Calculated properties

crystal; space group; case; theory; remark; defect formation enthalpy ΔHf [eV]
2H graphite (carbon); -; neutral hydrogen interstitial (H_{i}), 36-atom cell, from the pure elements; DFT (r2SCAN); doubtful: it includes the strain energy of another functional's geometry; 1.4
SrCa2F6; I4/mmm; neutral vacant fluorine site (VF) (10-fold site), 36-atom cell, from the pure elements; DFT (r2SCAN); -; 6.9
tantalum nitride (TaN); P-3m1; neutral vacant tantalum site (VTa), 36-atom cell, N-rich; PET-OMAD-S (machine-learned potential); -; -0.4
YPt2Si2; P4/nmm; neutral platinum antisite on the yttrium site (PtY), 30-atom cell, from the pure elements; DFT (r2SCAN); -; 4.1
Zr2TaNb5N5; Pmm2; neutral vacant nitrogen site (VN) (site 4 of 5), 26-atom cell, from the pure elements; DFT (PBEsol); -; 3.1
LaTiGe2; Cmcm; neutral lanthanum antisite on the titanium site (LaTi), 32-atom cell, from the pure elements; DFT (PBEsol); -; 1.6
KCaCO3F; P-6m2; neutral Ca interstitial, 28-atom cell, from the pure elements; r2SCAN+rVV10; doubtful: it includes the strain energy of another functional's geometry; 1.2
In5AlSb6; Pmm2; neutral vacant indium site (VIn) (site 3 of 3), 24-atom cell, from the pure elements; DFT (r2SCAN); doubtful; 2.7
HfZrCN; R3m; neutral carbon antisite on the nitrogen site (CN), 28-atom cell, from the pure elements; SevenNet-l3i5 (machine-learned potential); -; 1.8
Mg3ZnO4; Pm-3m; neutral zinc antisite on the magnesium site (ZnMg), 32-atom cell, from the pure elements; DFT (PBEsol); -; 2.8
lead fluoride (PbF2); R-3m; neutral vacant lead site (VPb), under -3% of biaxial strain in the (111) plane, 24-atom cell, Pb-rich; DFT (PBE); doubtful: it includes the strain energy of another functional's geometry; 5.0
InGaZnO4; R3m; neutral Ga-on-In antisite, 28-atom cell, from the pure elements; DFT (PBEsol); -; -0.3
Ti3Ta3Al2C4; P3m1; neutral C interstitial, 48-atom cell, from the pure elements; DFT (r2SCAN); -; 0.8
Y2AuCuSb4; P-4m2; neutral yttrium antisite on the copper site (YCu), 32-atom cell, from the pure elements; DFT (PBEsol); -; -0.6
copper chromium disulfide (CuCrS2); R3m; neutral vacant sulfur site (VS) (6-fold site), 28-atom cell, from the pure elements; revPBE; doubtful: it includes the strain energy of another functional's geometry; 2.0
θ-alumina; C2/m; neutral vacant oxygen site (VO) (site 1 of 3), 30-atom cell, O-rich; DFT (PBEsol); -; 6.6
half-Heusler yttrium platinum antimonide; -; neutral vacant platinum site (VPt), 24-atom cell, from the pure elements; r2SCAN+SOC; -; 1.6
Cd4S2SeTe; R3m; neutral vacant cadmium site (VCd) (next to 1 S and 3 Se), 32-atom cell, from the pure elements; WC; doubtful: it includes the strain energy of another functional's geometry; 2.8
silica (SiO2); P1; neutral vacant silicon site (VSi) (site 3 of 4), 24-atom cell, Si-rich; DFT (PBE); -; 14.0
Si3Ge5; P-42m; neutral Ge vacancy (next to 4 Ge), under -1% of biaxial strain in the (001) plane, 32-atom cell, Si-rich; DFT (PBE); -; 2.6
Na2PtC2; P-3m1; neutral vacant platinum site (VPt), 30-atom cell, from the pure elements; DFT (PBE); -; 1.9
CsCl-type cobalt aluminide; -; neutral vacant aluminum site (VAl), 32-atom cell, Al-rich; DFT (PBEsol); -; 3.4
GaAl3N4; P-43m; neutral vacant gallium site (VGa), 32-atom cell, from the pure elements; DFT (PBEsol); -; 7.6
PtNi2; P-3m1; neutral vacant nickel site (VNi), 27-atom cell, Pt-rich; PET-OMat-S (machine-learned potential); -; 1.4
CoAl3; P4/mmm; neutral Co vacancy, 32-atom cell, Co-rich; DFT (PBE); -; 1.4
BaPbZr2O6; Amm2; neutral O vacancy (3-fold site), 30-atom cell, from the pure elements; SCAN; doubtful: it includes the strain energy of another functional's geometry; 5.4
RhNiAs; P4/nmm; neutral vacant arsenic site (VAs), 24-atom cell, from the pure elements; DFT (r2SCAN); -; 3.8
zinc blende aluminum arsenide; F-43m; neutral vacant aluminum site (VAl), 32-atom cell, As-rich; MACE-MPA-0 (machine-learned potential); -; 2.4
ε-Ti2N; P42/mnm; neutral N vacancy, 24-atom cell, N-rich; DFT (r2SCAN); -; 4.6
In5PAs4; Cm; neutral H interstitial, 30-atom cell, from the pure elements; r2SCAN+D3(BJ); doubtful: it includes the strain energy of another functional's geometry; 1.3
Au; Fm-3m; neutral O interstitial, 27-atom cell, from the pure elements; DFT (PBE); doubtful: it includes the strain energy of another functional's geometry; 3.1
PbSi3C3Sn; -; neutral Sn-on-Pb antisite in a sheet, 32-atom cell, from the pure elements; PBE+D3; doubtful: it includes the strain energy of another functional's geometry; -0.3